Calculated properties

gas-phase reaction AuMe3(PH3) → AuMe3 + PH3 / a collision-limit estimate on ωB97M(2)//PBE0-D3(BJ) (remark: not checked against measurements) / log10 of an upper bound on the high-pressure rate constant in s⁻¹ (200 °C): 4.3 / log10 of an upper bound on the high-pressure rate constant in s⁻¹ (300 °C): 6.6 / log10 of an upper bound on the high-pressure rate constant in s⁻¹ (400 °C): 8.2
the gas-phase reaction Mg(nPr)2 → Mg(nPr) + nPr / a collision-limit estimate on CCSD(T)//PBE0-D3(BJ) (remark: not checked against measurements) / log10 of an upper bound on the high-pressure rate constant in s⁻¹ (200 °C): -6.9 / log10 of an upper bound on the high-pressure rate constant in s⁻¹ (300 °C): -2.2 / log10 of an upper bound on the high-pressure rate constant in s⁻¹ (400 °C): 1.1
gas-phase reaction WH5 → WH4 + H / a collision-limit estimate on PBE0-D3(BJ) (remark: not checked against measurements) / log10 of an upper bound on the high-pressure rate constant in s⁻¹ (200 °C): -9.2 / log10 of an upper bound on the high-pressure rate constant in s⁻¹ (300 °C): -4.8 / log10 of an upper bound on the high-pressure rate constant in s⁻¹ (400 °C): -1.8
the gas-phase reaction Hf(nPr)4 → Hf(nPr)3 + nPr / a collision-limit estimate on ωB97M-V//PBE0-D3(BJ) (remark: not checked against measurements) / log10 of an upper bound on the high-pressure rate constant in s⁻¹ (200 °C): -15.6 / log10 of an upper bound on the high-pressure rate constant in s⁻¹ (300 °C): -9.3 / log10 of an upper bound on the high-pressure rate constant in s⁻¹ (400 °C): -4.9
gas-phase reaction InHF2 → InF2 + H / a collision-limit estimate on CCSD(T)//PBE0-D3(BJ) (remark: not checked against measurements) / log10 of an upper bound on the high-pressure rate constant in s⁻¹ (200 °C): -15.6 / log10 of an upper bound on the high-pressure rate constant in s⁻¹ (300 °C): -10.0 / log10 of an upper bound on the high-pressure rate constant in s⁻¹ (400 °C): -6.1
the gas-phase reaction SnH3I → SnH2I + H / a collision-limit estimate on PBE0-D3(BJ) (remark: not checked against measurements) / log10 of an upper bound on the high-pressure rate constant in s⁻¹ (200 °C): -15.1 / log10 of an upper bound on the high-pressure rate constant in s⁻¹ (300 °C): -9.5 / log10 of an upper bound on the high-pressure rate constant in s⁻¹ (400 °C): -5.5
gas-phase reaction TeMe(nPr) → TeMe + nPr / a collision-limit estimate on ωB97M-V//PBE0-D3(BJ) (remark: not checked against measurements; spin-orbit coupling is treated only roughly) / log10 of an upper bound on the high-pressure rate constant in s⁻¹ (200 °C): -4.2 / log10 of an upper bound on the high-pressure rate constant in s⁻¹ (300 °C): -0.2 / log10 of an upper bound on the high-pressure rate constant in s⁻¹ (400 °C): 2.6
the gas-phase reaction WCl5(OH2) → WCl5 + H2O / a collision-limit estimate on r2SCAN-D4//PBE0-D3(BJ) (remark: not checked against measurements; spin-orbit coupling is treated only roughly) / log10 of an upper bound on the high-pressure rate constant in s⁻¹ (200 °C): 9.6 / log10 of an upper bound on the high-pressure rate constant in s⁻¹ (300 °C): 10.7 / log10 of an upper bound on the high-pressure rate constant in s⁻¹ (400 °C): 11.5
gas-phase reaction InCl2(NiPr2) → InCl2 + NiPr2 / a collision-limit estimate on ωB97M(2)//PBE0-D3(BJ) (remark: not checked against measurements) / log10 of an upper bound on the high-pressure rate constant in s⁻¹ (200 °C): -7.3 / log10 of an upper bound on the high-pressure rate constant in s⁻¹ (300 °C): -2.6 / log10 of an upper bound on the high-pressure rate constant in s⁻¹ (400 °C): 0.8
the gas-phase reaction SnMe3(nBu) → SnMe3 + nBu / a collision-limit estimate on ωB97M(2)//PBE0-D3(BJ) (remark: not checked against measurements) / log10 of an upper bound on the high-pressure rate constant in s⁻¹ (200 °C): -11.6 / log10 of an upper bound on the high-pressure rate constant in s⁻¹ (300 °C): -6.1 / log10 of an upper bound on the high-pressure rate constant in s⁻¹ (400 °C): -2.2
the gas-phase reaction TaF4(OEt) → TaF4 + OEt / a collision-limit estimate on CCSD(T)//PBE0-D3(BJ) (remark: not checked against measurements) / log10 of an upper bound on the high-pressure rate constant in s⁻¹ (200 °C): -31.3 / log10 of an upper bound on the high-pressure rate constant in s⁻¹ (300 °C): -22.4 / log10 of an upper bound on the high-pressure rate constant in s⁻¹ (400 °C): -16.1
gas-phase reaction Sr(MeCp)2 → Sr(MeCp) + MeCp / a collision-limit estimate on ωB97M-V//PBE0-D3(BJ) (remark: not checked against measurements) / log10 of an upper bound on the high-pressure rate constant in s⁻¹ (200 °C): -20.8 / log10 of an upper bound on the high-pressure rate constant in s⁻¹ (300 °C): -13.7 / log10 of an upper bound on the high-pressure rate constant in s⁻¹ (400 °C): -8.7
the gas-phase reaction AgCl(thf) → AgCl + THF, thf: tetrahydrofuran / a collision-limit estimate on ωB97M-V//PBE0-D3(BJ) (remark: not checked against measurements) / log10 of an upper bound on the high-pressure rate constant in s⁻¹ (200 °C): 7.4 / log10 of an upper bound on the high-pressure rate constant in s⁻¹ (300 °C): 9.1 / log10 of an upper bound on the high-pressure rate constant in s⁻¹ (400 °C): 10.4
the gas-phase reaction YCp3(OMe2) → YCp3 + Me2O / a collision-limit estimate on ωB97M(2)//PBE0-D3(BJ) (remark: not checked against measurements) / log10 of an upper bound on the high-pressure rate constant in s⁻¹ (200 °C): 12.0 / log10 of an upper bound on the high-pressure rate constant in s⁻¹ (300 °C): 13.0
gas-phase reaction Mn(dmp)2 → Mn(dmp) + dmp, dmp: 3-dimethylaminopropyl / a collision-limit estimate on r2SCAN-D4//PBE0-D3(BJ) (remark: not checked against measurements) / log10 of an upper bound on the high-pressure rate constant in s⁻¹ (200 °C): -10.1 / log10 of an upper bound on the high-pressure rate constant in s⁻¹ (300 °C): -4.6 / log10 of an upper bound on the high-pressure rate constant in s⁻¹ (400 °C): -0.7
gas-phase reaction SnCl3(NSi2H6) → SnCl3 + NSi2H6, NSi2H6: disilylamido / a collision-limit estimate on PBE0-D3(BJ) (remark: not checked against measurements) / log10 of an upper bound on the high-pressure rate constant in s⁻¹ (200 °C): -14.3 / log10 of an upper bound on the high-pressure rate constant in s⁻¹ (300 °C): -8.3 / log10 of an upper bound on the high-pressure rate constant in s⁻¹ (400 °C): -4.2
the gas-phase reaction Ti(iBu)4 → Ti(iBu)3 + iBu / a collision-limit estimate on PBE0-D3(BJ) (remark: not checked against measurements) / log10 of an upper bound on the high-pressure rate constant in s⁻¹ (200 °C): -5.9 / log10 of an upper bound on the high-pressure rate constant in s⁻¹ (300 °C): -1.2 / log10 of an upper bound on the high-pressure rate constant in s⁻¹ (400 °C): 2.1
gas-phase reaction Co(CO)2(NO)(NH3) → Co(CO)2(NO) + NH3 / a collision-limit estimate on ωB97M(2)//PBE0-D3(BJ) (remark: not checked against measurements) / log10 of an upper bound on the high-pressure rate constant in s⁻¹ (200 °C): 3.5 / log10 of an upper bound on the high-pressure rate constant in s⁻¹ (300 °C): 5.9 / log10 of an upper bound on the high-pressure rate constant in s⁻¹ (400 °C): 7.6
the gas-phase reaction Ir(dmap)3 → Ir(dmap)2 + dmap, dmap: 1-dimethylamino-2-propoxo / a collision-limit estimate on PBE0-D3(BJ) (remark: not checked against measurements; the functionals disagree widely) / log10 of an upper bound on the high-pressure rate constant in s⁻¹ (200 °C): 1.3 / log10 of an upper bound on the high-pressure rate constant in s⁻¹ (300 °C): 5.0 / log10 of an upper bound on the high-pressure rate constant in s⁻¹ (400 °C): 7.7
the gas-phase reaction Pt(OAc)2 → Pt(OAc) + OAc / a collision-limit estimate on ωB97M(2)//PBE0-D3(BJ) (remark: not checked against measurements) / log10 of an upper bound on the high-pressure rate constant in s⁻¹ (200 °C): -31.2 / log10 of an upper bound on the high-pressure rate constant in s⁻¹ (300 °C): -22.1 / log10 of an upper bound on the high-pressure rate constant in s⁻¹ (400 °C): -15.6
gas-phase reaction RuCpEt(CO)2 → RuCpEt(CO) + CO / a collision-limit estimate on r2SCAN-D4//PBE0-D3(BJ) (remark: not checked against measurements) / log10 of an upper bound on the high-pressure rate constant in s⁻¹ (200 °C): -1.4 / log10 of an upper bound on the high-pressure rate constant in s⁻¹ (300 °C): 2.0 / log10 of an upper bound on the high-pressure rate constant in s⁻¹ (400 °C): 4.3
gas-phase reaction Ru(acac)2(CO)2 → Ru(acac)(CO)2 + acac, acac: acetylacetonato / a collision-limit estimate on r2SCAN-D4//PBE0-D3(BJ) (remark: not checked against measurements) / log10 of an upper bound on the high-pressure rate constant in s⁻¹ (200 °C): -13.3 / log10 of an upper bound on the high-pressure rate constant in s⁻¹ (300 °C): -7.1 / log10 of an upper bound on the high-pressure rate constant in s⁻¹ (400 °C): -2.8
gas-phase reaction BMe2(NHEt) → BMe2 + NHEt / a collision-limit estimate on CCSD(T)//PBE0-D3(BJ) (remark: not checked against measurements) / log10 of an upper bound on the high-pressure rate constant in s⁻¹ (200 °C): -40.5 / log10 of an upper bound on the high-pressure rate constant in s⁻¹ (300 °C): -29.9 / log10 of an upper bound on the high-pressure rate constant in s⁻¹ (400 °C): -22.5
the gas-phase reaction Zr(nBu)(NMe2)3 → Zr(NMe2)3 + nBu / a collision-limit estimate on r2SCAN-D4//PBE0-D3(BJ) (remark: not checked against measurements) / log10 of an upper bound on the high-pressure rate constant in s⁻¹ (200 °C): -8.9 / log10 of an upper bound on the high-pressure rate constant in s⁻¹ (300 °C): -3.8 / log10 of an upper bound on the high-pressure rate constant in s⁻¹ (400 °C): -0.2